Calculated properties

amorphous SiO2 with 4.1 OH/nm², pivalic acid adsorbed, 1.45 nm² cell by transition-state theory on optB88-vdW//r2SCAN+rVV10 (remark: not checked against measurements; one patch of a glass that a learned potential made; the slab has a lower form) → activation energy of non-dissociative desorption at 250 °C (Arrhenius) 1.37 eV, 150 °C rate constant for desorption as the intact molecule, as log10(k/s⁻¹) 2.3, 250 °C rate constant for desorption as the intact molecule, as log10(k/s⁻¹) 5.4, 350 °C rate constant for desorption as the intact molecule, as log10(k/s⁻¹) 7.6, 450 °C rate constant for desorption as the intact molecule, as log10(k/s⁻¹) 9.1